When SnGeI4 [P2/m] is calculated with DFT-r2SCAN, the atomic volume is 40 Å^3/atom.